Computed values

crystal, case, method, remark, ¹⁷O a_iso [MHz], oxygen-17 principal hyperfine parameter A of smallest magnitude [MHz], intermediate-magnitude principal value of the ¹⁷O hyperfine tensor [MHz], ¹⁷O HFC tensor principal value of greatest magnitude [MHz]
"amorphous multicomponent oxide with In, Ga and Zn cations in a mole ratio of 3:1:1", "O atom (neighbours Ga at 1.88 Å (which has 5 O), Zn at 1.98 Å (4 O), In at 2.22 Å (4 O), In at 2.49 Å (6 O); 3.49 Å from the defect) at an O vacancy (charge +1; the missing O was bonded to 4 In; nearest metals In at 2.2 Å, In at 2.2 Å, In at 2.3 Å, In at 2.3 Å and Ga at 3.8 Å)", HSE06 on r2SCAN geometries, not checked against measurements; a learned potential made the glass; it may ionize in a larger cell; this form is never the stable one in HSE06, -33.9, -26.1, -26.3, -49.2
"amorphous multicomponent oxide with In, Ga and Zn cations in a mole ratio of 1:4:1", "O atom (neighbours Ga at 1.89 Å (which has 4 O), Ga at 1.98 Å (4 O), In at 2.15 Å (5 O), In at 2.39 Å (6 O); 2.85 Å from the defect) at an O vacancy (charge +1; the missing O was bonded to 1 In, 2 Ga and 1 Zn; nearest metals Ga at 1.8 Å, In at 2.3 Å, Zn at 2.7 Å, Ga at 2.8 Å and Zn at 3.2 Å)", HSE06 on r2SCAN geometries, not checked against measurements; a learned potential made the glass; this form is never the stable one in HSE06, -97.0, -83.0, -83.0, -124
amorphous InGaZnO4 of low density (5.53 g/cm³), "O atom (neighbours Ga at 1.94 Å (which has 4 O), Ga at 1.98 Å (4 O), Zn at 2.03 Å (4 O), In at 2.32 Å (4 O); 3.52 Å from the defect) at an O vacancy holding one H (charge 0; as H on metal; the missing O was bonded to 1 In and 2 Ga; nearest metals Ga at 1.7 Å, In at 2.3 Å, Ga at 2.5 Å, Ga at 3.5 Å and Zn at 3.6 Å)", LAK on r2SCAN geometries, not checked against measurements; a learned potential made the glass; it may ionize in a larger cell; this form is never the stable one in HSE06, -106, -95.0, -95.0, -128
amorphous Ga-Zn oxide (Ga:Zn = 1:5), "O atom (neighbours Zn at 1.89 Å (which has 2 O), Zn at 1.97 Å (4 O), Zn at 2.00 Å (4 O), Zn at 2.12 Å (4 O); 3.31 Å from the defect) at an O vacancy (charge +1; the missing O was bonded to 4 Zn; nearest metals Zn at 1.7 Å, Zn at 1.9 Å, Zn at 2.1 Å, Zn at 2.5 Å and Zn at 3.4 Å)", r²SCAN, not checked against measurements; a learned potential made the glass; this form is never the stable one in HSE06, -34.3, -19.5, -19.8, -63.6
"amorphous multicomponent oxide with In, Ga and Zn cations in a mole ratio of 2:1:3", "O atom (neighbours Ga at 1.97 Å (which has 4 O), Zn at 1.98 Å (3 O), Zn at 1.98 Å (4 O), Zn at 2.06 Å (4 O); 2.48 Å from the defect) at an O vacancy (charge +1; the missing O was bonded to 2 In, 1 Ga and 1 Zn; nearest metals In at 1.9 Å, Zn at 2.2 Å, Ga at 2.3 Å, In at 2.8 Å and Zn at 3.7 Å)", HSE06 on r2SCAN geometries, not checked against measurements; a learned potential made the glass; this form is never the stable one in HSE06, -42.3, -33.4, -33.9, -59.5
"amorphous multicomponent oxide with In, Ga and Zn cations in a mole ratio of 2:1:1", "O atom (neighbours Ga at 1.98 Å (which has 3 O), In at 2.17 Å (5 O), Zn at 2.17 Å (3 O), In at 2.21 Å (6 O); 2.8 Å from the defect) at an O vacancy holding one H (charge 0; as H on metal; the missing O was bonded to 3 In and 1 Zn; nearest metals Ga at 1.7 Å, In at 1.8 Å, In at 2.3 Å, Zn at 2.9 Å and In at 3.6 Å)", HSE06 on r2SCAN geometries, not checked against measurements; a learned potential made the glass; this form is never the stable one in HSE06, -80.0, -68.0, -68.0, -103
"amorphous multicomponent oxide with In, Ga and Zn cations in a mole ratio of 1:1:2", "O atom (neighbours Ga at 1.85 Å (which has 4 O), Zn at 2.05 Å (4 O), Zn at 2.07 Å (5 O), In at 2.23 Å (6 O); 2.41 Å from the defect) at interstitial H (charge 0; as H on metal; nearest metals Zn at 1.7 Å, Ga at 2.0 Å, Zn at 2.3 Å, Ga at 2.5 Å and Ga at 3.4 Å)", r²SCAN, a learned potential made the glass; the structure isn't a minimum in HSE06; this form is never the stable one in HSE06, -32.7, -16.6, -16.9, -64.5
amorphous In-Ga-Zn oxide (In:Ga:Zn = 5:1:6), "O atom (neighbours Zn at 1.87 Å (which has 3 O), In at 2.11 Å (6 O), In at 2.17 Å (6 O); 3.08 Å from the defect) at an O vacancy (charge +1; the missing O was bonded to 1 In, 1 Ga and 1 Zn; nearest metals Zn at 1.7 Å, Ga at 1.9 Å, In at 2.7 Å, Zn at 3.3 Å and Zn at 3.3 Å)", LAK on r2SCAN geometries, not checked against measurements; a learned potential made the glass; it may ionize in a larger cell; this form is never the stable one in HSE06, -43.3, -33.7, -34.0, -62.1
amorphous In-Ga-Zn oxide (In:Ga:Zn = 2:2:1), "O atom (neighbours Zn at 2.01 Å (which has 4 O), Ga at 2.09 Å (5 O), In at 2.16 Å (6 O), In at 2.31 Å (6 O); 2.51 Å from the defect) at interstitial H (charge 0; as H on metal; nearest metals Zn at 1.7 Å, Ga at 1.9 Å, In at 2.9 Å, Ga at 3.1 Å and In at 3.1 Å)", HSE06 on r2SCAN geometries, a learned potential made the glass; the structure isn't a minimum in HSE06; this form is never the stable one in HSE06, -17.7, 4.8, 5.0, -62.8
amorphous In-Ga-Zn oxide (In:Ga:Zn = 3:2:1), "O atom (neighbours In at 2.06 Å (which has 6 O), In at 2.07 Å (4 O), In at 2.21 Å (6 O); 3.05 Å from the defect) at an O vacancy holding one H (charge 0; as H on metal; the missing O was bonded to 2 In, 1 Ga and 1 Zn; nearest metals Ga at 1.9 Å, In at 2.4 Å, Zn at 2.5 Å, In at 2.6 Å and In at 3.6 Å)", r²SCAN, not checked against measurements; a learned potential made the glass; it may ionize in a larger cell; this form is never the stable one in HSE06, -45.8, -30.6, -31.0, -75.7
amorphous oxide of In and Zn in the atomic ratio 5:1, "O atom (neighbours Zn at 1.97 Å (which has 4 O), In at 2.12 Å (6 O), In at 2.20 Å (4 O), In at 2.39 Å (6 O); 3.05 Å from the defect) at an O vacancy (charge +1; the missing O was bonded to 2 In and 1 Zn; nearest metals In at 1.6 Å, Zn at 2.1 Å, In at 2.5 Å, In at 2.6 Å and Zn at 2.7 Å)", HSE06 on r2SCAN geometries, not checked against measurements; a learned potential made the glass; it may ionize in a larger cell; this form is never the stable one in HSE06, -62.8, -48.5, -48.9, -90.9
amorphous form of Ga2O3, "O atom (neighbours Ga at 1.88 Å (which has 5 O), Ga at 1.91 Å (3 O), Ga at 2.02 Å (5 O); 2.14 Å from the defect) at an O vacancy (charge +1; the missing O was bonded to 3 Ga; nearest metals Ga at 1.7 Å, Ga at 2.1 Å, Ga at 2.4 Å, Ga at 2.6 Å and Ga at 3.3 Å)", LAK on r2SCAN geometries, not checked against measurements; a learned potential made the glass; this form is never the stable one in HSE06, -55.3, -42.6, -42.7, -80.7
amorphous oxide of In and Zn in the atomic ratio 1:1, "O atom (neighbours Zn at 1.95 Å (which has 4 O), In at 2.09 Å (5 O), In at 2.11 Å (5 O); 2.64 Å from the defect) at an O vacancy (charge +1; the missing O was bonded to 2 In and 1 Zn; nearest metals In at 1.9 Å, In at 2.0 Å, Zn at 2.1 Å, Zn at 3.4 Å and Zn at 3.4 Å)", r²SCAN, not checked against measurements; a learned potential made the glass; it may ionize in a larger cell; this form is never the stable one in HSE06, -50.7, -44.1, -44.8, -63.3
amorphous In-Ga oxide (In:Ga = 3:1), "O atom (neighbours In at 2.13 Å (which has 6 O), In at 2.17 Å (5 O), In at 2.19 Å (5 O), In at 2.27 Å (6 O); 3.29 Å from the defect) at an O vacancy holding one H (charge 0; as H on metal; the missing O was bonded to 4 In; nearest metals In at 1.9 Å, In at 2.0 Å, In at 2.4 Å, In at 3.8 Å and In at 3.8 Å)", HSE06 on r2SCAN geometries, not checked against measurements; a learned potential made the glass; it may ionize in a larger cell; this form is never the stable one in HSE06, -55.1, -47.7, -47.9, -69.8
amorphous In-Ga oxide (In:Ga = 1:5), "O atom (neighbours Ga at 1.84 Å (which has 4 O), Ga at 1.86 Å (4 O), In at 2.39 Å (4 O); 4.26 Å from the defect) at an O vacancy holding one H (charge 0; as H on metal; the missing O was bonded to 3 Ga; nearest metals Ga at 1.8 Å, Ga at 1.8 Å, Ga at 2.4 Å, Ga at 3.4 Å and Ga at 3.5 Å)", HSE06 on r2SCAN geometries, not checked against measurements; a learned potential made the glass; this form is never the stable one in HSE06, -96.0, -86.0, -86.0, -117
amorphous In-Ga-Zn oxide (In:Ga:Zn = 2:3:1), "O atom (neighbours In at 2.06 Å (which has 6 O), In at 2.09 Å (4 O), In at 2.12 Å (6 O); 3.33 Å from the defect) at an O vacancy holding one H (charge 0; as H on metal; the missing O was bonded to 2 In and 2 Ga; nearest metals In at 1.7 Å, Zn at 1.8 Å, Ga at 2.2 Å, Ga at 3.2 Å and Ga at 3.6 Å)", r²SCAN, not checked against measurements; a learned potential made the glass; it may ionize in a larger cell; this form is never the stable one in HSE06, -55.0, -45.0, -45.2, -74.8
amorphous oxide of Ga and Zn in the atomic ratio 5:1, "O atom (neighbours Ga at 1.88 Å (which has 4 O), Zn at 2.01 Å (4 O), Ga at 2.05 Å (6 O), Ga at 2.17 Å (4 O); 2.97 Å from the defect) at an O vacancy holding one H (charge 0; as H on metal; the missing O was bonded to 3 Ga and 1 Zn; nearest metals Ga at 1.6 Å, Ga at 1.9 Å, Ga at 2.3 Å, Zn at 2.7 Å and Ga at 3.4 Å)", HSE06 on r2SCAN geometries, not checked against measurements; a learned potential made the glass; this form is never the stable one in HSE06, -34.3, -26.9, -27.0, -49.0
amorphous oxide of In and Ga in the atomic ratio 2:1, "O atom (neighbours Ga at 1.85 Å (which has 4 O), Ga at 1.86 Å (3 O), In at 2.14 Å (5 O); 3.01 Å from the defect) at an O vacancy (charge +1; the missing O was bonded to 1 In and 2 Ga; nearest metals Ga at 2.1 Å, Ga at 2.5 Å, In at 2.6 Å, In at 3.3 Å and Ga at 3.3 Å)", LAK on r2SCAN geometries, not checked against measurements; a learned potential made the glass; it may ionize in a larger cell; this form is never the stable one in HSE06, -74.1, -67.7, -67.9, -86.8
"amorphous multicomponent oxide with In, Ga and Zn cations in a mole ratio of 1:1:4", "O atom (neighbours Ga at 1.86 Å (which has 4 O), Zn at 1.96 Å (3 O), In at 2.09 Å (5 O); 2.67 Å from the defect) at an O vacancy (charge +1; the missing O was bonded to 1 In and 2 Zn; nearest metals Zn at 1.6 Å, Zn at 1.7 Å, Zn at 2.7 Å, In at 3.0 Å and In at 3.1 Å)", r²SCAN, not checked against measurements; a learned potential made the glass; it may ionize in a larger cell; this form is never the stable one in HSE06, -30.8, -23.0, -23.3, -46.0
amorphous oxide of Ga and Zn in the atomic ratio 1:2, "O atom (neighbours Ga at 1.83 Å (which has 3 O), Ga at 1.85 Å (4 O), Zn at 1.92 Å (4 O); 2.79 Å from the defect) at an O vacancy (charge +1; the missing O was bonded to 1 Ga and 3 Zn; nearest metals Ga at 1.6 Å, Zn at 2.0 Å, Zn at 2.2 Å, Zn at 2.3 Å and Zn at 3.2 Å)", r²SCAN, not checked against measurements; a learned potential made the glass; this form is never the stable one in HSE06, -63.7, -55.6, -56.0, -79.6
amorphous In-Ga-Zn oxide (In:Ga:Zn = 2:1:2), "O atom (neighbours Ga at 1.87 Å (which has 4 O), Ga at 1.89 Å (4 O), Zn at 1.94 Å (4 O); 2.47 Å from the defect) at an O vacancy (charge +1; the missing O was bonded to 1 In, 1 Ga and 1 Zn; nearest metals Ga at 1.7 Å, Zn at 1.9 Å, In at 2.1 Å, Zn at 3.3 Å and In at 3.4 Å)", LAK on r2SCAN geometries, not checked against measurements; a learned potential made the glass; this form is never the stable one in HSE06, -68.5, -59.5, -59.9, -86.0
"amorphous multicomponent oxide with In, Ga and Zn cations in a mole ratio of 1:2:1", "O atom (neighbours Ga at 1.93 Å (which has 4 O), Ga at 1.96 Å (3 O), Zn at 2.20 Å (5 O), In at 2.29 Å (6 O); 2.67 Å from the defect) at an O vacancy (charge +1; the missing O was bonded to 1 In, 1 Ga and 1 Zn; nearest metals Ga at 1.9 Å, Zn at 2.0 Å, In at 2.9 Å, Ga at 3.1 Å and Ga at 3.2 Å)", r²SCAN, not checked against measurements; a learned potential made the glass; this form is never the stable one in HSE06, -51.1, -38.4, -38.4, -76.3
amorphous oxide of In and Zn in the atomic ratio 1:3, "O atom (neighbours Zn at 1.92 Å (which has 3 O), Zn at 1.99 Å (4 O), Zn at 2.02 Å (4 O), In at 2.20 Å (6 O); 2.75 Å from the defect) at an O vacancy (charge +1; the missing O was bonded to 1 In and 3 Zn; nearest metals Zn at 1.6 Å, In at 2.1 Å, Zn at 2.1 Å, Zn at 2.5 Å and Zn at 3.1 Å)", HSE06 on r2SCAN geometries, not checked against measurements; a learned potential made the glass; it may ionize in a larger cell; this form is never the stable one in HSE06, -42.1, -34.5, -34.9, -56.8
amorphous oxide of Ga and Zn in the atomic ratio 1:1, "O atom (neighbours Ga at 1.85 Å (which has 4 O), Zn at 1.87 Å (4 O), Zn at 1.94 Å (4 O); 2.51 Å from the defect) at interstitial H (charge 0; as H on metal; nearest metals Zn at 1.8 Å, Zn at 1.9 Å, Zn at 3.0 Å, Ga at 3.2 Å and Zn at 3.3 Å)", HSE06 on r2SCAN geometries, a learned potential made the glass; the structure isn't a minimum in HSE06; this form is never the stable one in HSE06, -24.9, -3.9, -4.3, -66.5
amorphous In-Ga-Zn oxide (In:Ga:Zn = 10:1:1), "O atom (neighbours In at 2.05 Å (which has 3 O), In at 2.08 Å (6 O), In at 2.15 Å (5 O); 4.97 Å from the defect) at an O vacancy holding one H (charge 0; as H on metal; the missing O was bonded to 3 In; nearest metals In at 2.1 Å, In at 2.1 Å, In at 3.1 Å, In at 3.7 Å and Ga at 3.7 Å)", r²SCAN, not checked against measurements; a learned potential made the glass; it may ionize in a larger cell; this form is never the stable one in HSE06, -60.7, -53.7, -53.9, -74.5
amorphous oxide of In and Ga in the atomic ratio 1:1, "O atom (neighbours Ga at 1.87 Å (which has 3 O), Ga at 1.94 Å (5 O), In at 2.27 Å (5 O); 3.38 Å from the defect) at an O vacancy (charge +1; the missing O was bonded to 1 In and 2 Ga; nearest metals Ga at 1.9 Å, Ga at 2.0 Å, In at 2.5 Å, In at 2.9 Å and Ga at 3.2 Å)", r²SCAN, not checked against measurements; a learned potential made the glass; it may ionize in a larger cell; this form is never the stable one in HSE06, -37.3, -25.4, -25.8, -60.7
amorphous In-Zn oxide (In:Zn = 2:1), "O atom (neighbours Zn at 1.91 Å (which has 4 O), In at 2.10 Å (6 O), In at 2.10 Å (5 O); 7.5 Å from the defect) at an O vacancy holding two H (charge +1; as two H on metals; the missing O was bonded to 2 In and 2 Zn; nearest metals Zn at 2.1 Å, In at 2.3 Å, In at 2.5 Å, In at 3.0 Å and Zn at 3.3 Å)", HSE06 on r2SCAN geometries, a learned potential made the glass; the structure isn't a minimum in HSE06; this form is never the stable one in HSE06, -3.3, 3.9, 4.3, -18.2
amorphous In-Ga-Zn oxide (In:Ga:Zn = 1:3:6), "O atom (neighbours Ga at 1.85 Å (which has 4 O), Ga at 1.86 Å (3 O), Zn at 1.89 Å (4 O); 3.05 Å from the defect) at an O vacancy holding one H (charge 0; as H on metal; the missing O was bonded to 2 Ga and 2 Zn; nearest metals Zn at 1.8 Å, Zn at 2.2 Å, Ga at 2.7 Å, Ga at 3.1 Å and Ga at 3.4 Å)", LAK on r2SCAN geometries, not checked against measurements; a learned potential made the glass; this form is never the stable one in HSE06, -86.0, -74.0, -74.0, -109
"amorphous multicomponent oxide with In, Ga and Zn cations in a mole ratio of 5:1:3", "O atom (neighbours Ga at 1.90 Å (which has 4 O), Zn at 1.99 Å (4 O), Zn at 2.14 Å (3 O), In at 2.19 Å (5 O); 3.0 Å from the defect) at an O vacancy (charge +1; the missing O was bonded to 2 In and 2 Zn; nearest metals Zn at 2.0 Å, Zn at 2.0 Å, In at 2.5 Å, In at 2.7 Å and Zn at 2.8 Å)", r²SCAN, not checked against measurements; a learned potential made the glass; it may ionize in a larger cell; this form is never the stable one in HSE06, -77.3, -70.1, -70.3, -91.7
amorphous In-Ga-Zn oxide (In:Ga:Zn = 1:3:2), "O atom (neighbours Ga at 1.83 Å (which has 3 O), Zn at 1.88 Å (5 O), In at 2.25 Å (6 O); 2.89 Å from the defect) at an O vacancy (charge +1; the missing O was bonded to 2 Ga and 1 Zn; nearest metals Ga at 1.7 Å, Ga at 1.7 Å, Zn at 2.6 Å, Ga at 3.3 Å and Zn at 3.5 Å)", HSE06 on r2SCAN geometries, not checked against measurements; a learned potential made the glass; this form is never the stable one in HSE06, -31.2, -21.5, -22.2, -49.9